Computed values

formula; space group; theory; result
KFeAlH6; C2; PBEsol+DMFT; "largest lasting moment of a d shell in the paramagnet 0.032 μB; largest instantaneous moment of a d shell 1.298 μB"
ordered Ta0.5Nb0.5N; P-62m; GGA-PBEsol; "density of states within about 0.4 eV of the Fermi level 0.113 states/eV per atom; shear modulus (Hill average) 244.2 GPa; Young's modulus (Hill average) 594.6 GPa; elastic constant C11 641.8 GPa; elastic constant C12 216.8 GPa; elastic constant C13 153.5 GPa"